First-principles data

formula & space group & system & method & remark & result \\
\hline
a-In–Ga–Zn–O with cation ratio In:Ga:Zn = 4:1:1 & - & metal with a share of the trapped electrons at an O vacancy (charge 0) & LAK on r²SCAN geometries & such values missed their lab check; a learned potential made the glass; some sites aren't minima in HSE06 & size of the quadrupole coupling C_Q of ⁷¹Ga (mean over 5 sites where that is Ga) 16.2 MHz; size of the quadrupole coupling C_Q of ⁷¹Ga (lowest of 5 sites where that is Ga) 11.0 MHz; size of the quadrupole coupling C_Q of ⁷¹Ga (highest of 5 sites where that is Ga) 19.9 MHz; scatter (1σ) of the size of the quadrupole coupling C_Q of ⁷¹Ga (over 5 sites where that is Ga) 3.2 MHz \\
Ge-terminated Si(001)-(2×1), clean apart from the reaction site, with Ge as the top atomic layer & - & reaction In(CH3)2* → InCH3* + CH3* (decomposition of an adsorbed fragment; the group's CH3 moves to a surface Ge atom that is three or more bonds from its site, and its In atom bonds to a surface Ge atom that is two bonds from its site) at the two atoms of one dimer (Ge-In(CH3)2 and Ge-CH3), in-plane supercell area 2.36 nm² & rev-vdW-DF2//r²SCAN+rVV10 & not checked against measurements & reaction energy (to the product, at the best site found) -0.56 eV \\
the reaction star-C4* → CCC* + C* on Si-terminated Mo3Si(110) & - & star-C4: three bare carbon atoms around a fourth & harmonic transition-state theory on optB88-vdW//rev-vdW-DF2 & the same calculation in rev-vdW-DF2 missed its lab check on barriers; the surface itself rearranges & log10 of the forward rate constant in s⁻¹ (200 °C) 10.2; log10 of the forward rate constant in s⁻¹ (300 °C) 10.7; log10 of the forward rate constant in s⁻¹ (400 °C) 11.1; log10 of the backward rate constant in s⁻¹ (300 °C, per site at unit coverages) 7.1 \\
W at the symmetric tilt GB in hcp Ru with boundary plane (112̄3) and tilt axis [11̄00] & - & occupying Ru lattice sites, 1.21 solutes per nm² & r²SCAN + Landauer transport & this method missed its lab check on pure metals' clean boundaries; may not be converged & specific resistance added to the clean boundary's -0.005 fΩ m²; specific resistance 0.645 fΩ m²; mean electron reflection probability 52.9 %; Landauer conductance per area 0.8205 ×10¹⁵ S/m² \\
amorphous InGaZnO4 of low density (4.75 g/cm³) & - & O atom (neighbours Zn at 1.86 Å (which has 4 O), In at 2.11 Å (5 O), In at 2.17 Å (3 O); 2.92 Å from the defect) at an O vacancy holding one H (charge -1; as H on metal; the missing O was bonded to 2 In, 1 Ga and 1 Zn; nearest metals Zn at 2.1 Å, Ga at 2.2 Å, In at 2.6 Å, Ga at 3.2 Å and In at 3.2 Å) & DFT (r2SCAN) & not checked against measurements; a learned potential made the glass; it may ionize in a larger cell; metals trap two of the electrons, and in HSE06 such forms are almost never as stable as charge +1; includes a lasting rearrangement of the glass; without the cell's charged background, about 0.2 eV higher per unit of positive charge; with the core hole its sign may differ & initial-state O 1s binding-energy shift (relative to its element's mean in the defect-free film) -1.06 eV; initial-state O 1s binding-energy shift (relative to the same atom without the defect) -0.48 eV \\
gas-phase DEA reaction SbCl₃(OH₂) + e⁻ → SbCl₂(OH₂) + Cl⁻ & - & - & CCSD(T)//ωB97X-D3(BJ) & not checked against measurements & thermochemical threshold energy at 0 K -0.11 eV \\
substrate-free ZrO₂ film 5 cation layers thick, cut parallel to the (110) plane of the cubic Fm-3m crystal & - & bare slab, symmetry preserved & HSE06 on r²SCAN+rVV10 geometries & not checked against measurements; keeps its phase only while its symmetry is held; the k-mesh can miss a band edge & ionisation energy (mean of both faces) 5.62 eV; electron affinity (mean of both faces) 1.40 eV; calculated band gap (counting any surface states) 4.22 eV \\
rhombohedral LaAlO₃ & - & Ru incorporated on the Al sublattice (RuAl) & r²SCAN with HSE06 band edges & the carriers may be the host's own; a charge may not be stable & highest stable charge 3 e \\
intact N₂ molecule in the interstitial space of amorphous In–Ga–Zn oxide (In/Ga/Zn = 4/2/3) & - & relative to N₂ gas with E_F at the conduction band minimum, for a void-adjacent site whose q = 0 configuration is molecular N₂ with neither N metal-bound & HSE06 (relaxed in HSE06) & a learned potential made the glass; not checked against measurements; without dispersion; one site in one model & formation energy (charge 0) 1.83 eV \\
Si & - & Mo on a lattice site (MoSi) & DD-RSH-CAM & - & distance from the Mo atom to its nearest neighbour, Si (charge 0) 2.42 Å; displacement of the Mo atom from the lattice site (charge 0) 0.17 Å \\
wz-GaN containing compensating V_cation (2.08% of cation sites) and V_N (2.08% of N sites) & - & σ = 0, Ga₄₇N₄₇ supercell & DFT (PBEsol) & - & lattice constant a 3.190 Å; lattice constant c 5.198 Å \\
bare tungsten(110) & - & reaction Mo(NtBu)2(NMe2)2 → Mo(NtBu)2(NMe2)* + NMe2* (Mo(NtBu)2(NMe2)2 = bis(tert-butylimido)bis(dimethylamido)molybdenum) at a full inhibitor layer of 3-hexyne (bound by hexyne → C6H9* + ½ H2; 3.4 per nm²), at a gas pressure of 10 Pa, in a 1.48 nm² simulation cell & transition-state theory on optB88-vdW//r²SCAN+rVV10 & not checked against measurements; a higher saddle may lie on the way; a product has no bond to the surface, and might desorb; with estimated vibrations & log10 of the reverse rate constant in s⁻¹ (250 °C) 5.4 \\
Ru₂Al₃ & I4/mmm, #139 & W incorporated on the Al sublattice (WAl), 4e sublattice of Al & PBEsol + defect scattering theory & not checked against measurements & residual resistivity in the dilute limit (averaged over directions) 28.2 μΩ cm per at.% \\
short-circuited Pt(001)/BaTiO₃(001)/Pt(001) capacitor with a tetragonal P4mm film & - & 16 cation planes thick, ending in TiO2 below and BaO above, fcc Pt strained to fit the film, abrupt single-domain model, polarized toward the top interface, planes counted from the interface that the polarization points away from & r²SCAN+rVV10 & not checked against measurements & mean cation Bader charge in cation plane 13 2.28 e; mean cation Bader charge in cation plane 14 1.57 e; mean cation Bader charge in cation plane 15 2.27 e; mean cation Bader charge in cation plane 16 1.55 e \\
Al self-diffusion along the Σ11 (113)[1-10] symmetric tilt grain boundary in fcc Al & - & - & RPBE & the same calculation in r2SCAN missed its lab check & formation energy of the Al vacancy 0.59 eV; formation energy of the Al self-interstitial 1.60 eV \\
β-Si₃N₄ & - & Y incorporated on the Si sublattice (YSi), charge -2, spin 1/2, about Cs symmetry, nucleus: Si with 4 N at 1.65 to 1.81 Å, 2.9 Å from the atom with the most spin, mean of 2 alike & DD-PBE0 on HSE06 geometries & this charge is never the stable one; the isotropic part lacks core polarization & isotropic ²⁹Si hyperfine coupling a -8.37 MHz; axial ²⁹Si hyperfine coupling b (A∥ = a + 2b) -12.1 MHz \\